Calculations on a single scandium impurity atom in FeCo4Ga (C2/m, no. 12) with DFT-r2SCAN yield a solution energy of Sc of -0.46 eV, an enthalpy of dissolution per Sc atom at saturation of 0.63 eV and a Sc impurity relaxation volume Ω_rel of 6.4 Å³.
Calculations on Ta4InC2 (Cmcm, no. 63) with DFT-r2SCAN yield a modulus of rigidity of 87 GPa and a modulus of elasticity in tension of 230 GPa.
Calculations on a (001)-oriented Pd2AgGa surface (P4/mmm, no. 123) with RPBE yield a RPBE ΔE_ads(*O) of 2.15 eV.
Calculations on the (110) surface of Sr2MnSn2O8 (C2/m) with r2SCAN+U yield a surface energy of 1.09 J/m².
With r2SCAN+rVV10, we obtain for Ba5Co5O14 (P-3m1, no. 164) a bulk modulus of 121 GPa.
With RPBE, we obtain for the (010) surface of Pd3B (Pnma) a non-dissociative O2 adsorption energy with the RPBE functional of -0.85 eV.
With r2SCAN+rVV10, we obtain for the (331) surface of Hf6Cu7Zn16 (Fm-3m) a surface energy of 2.04 J/m².
Calculations on CuMg2GaS4 (I-42m, no. 121) with DFT-HSE06 yield a calculated Eg (direct) of 2.98 eV, a ρ of 3.09 g/cm³ and a signed distance to the hull of all other phases (positive above) of 25 meV/atom.
Calculations on a (103)-oriented FeRh2Cd surface (P4/mmm, no. 123) with DFT-r2SCAN yield a surface energy of 1.86 J/m².
Calculations on AgBiP2Se6 (R-3, no. 148) with r2SCAN+rVV10 yield a bulk modulus of 27 GPa.
With DFT-r2SCAN, we obtain for a (110)-oriented RbNa8Ag4 surface (I4/mmm, no. 139) a hydrogen adsorption energy calculated with the r²SCAN functional of -0.281 eV, an adsorption energy of CO calculated with the r²SCAN functional of -0.25 eV and a ΔE(H*) − ΔE(CO*) computed with r2SCAN of -0.03 eV.
With DFT-r2SCAN, we obtain for the (0001) surface of InTi4N3 (P63/mmc) a r2SCAN molecular adsorption energy of NH3 of -0.50 eV.
With DFT-HSE06, we obtain for Ba24Sc23SbO60 (Pm, no. 6) a calculated fundamental gap including spin–orbit effects of 3.02 eV.
With DFT-r2SCAN, we obtain for MoFeSi (Pnma, no. 62) a site magnetic moment (max.) of 2.43 μB, a saturation magnetisation μ_0M_s of 0.00 T, an abs((N_↑ − N_↓)/(N_↑ + N_↓)) at EF of 0.00 % and an energy change from FM to the most stable non-FM ordering of -31 meV per magnetic atom.
With r2SCAN+rVV10, we obtain for CaEr2Te4 (P2/m, no. 10) a cell volume per atom of 33.6 Å^3/atom.
Calculations on BiIn2Se4I (Pnma) with r2SCAN+rVV10 yield a formation energy from the elements of -0.61 eV/atom.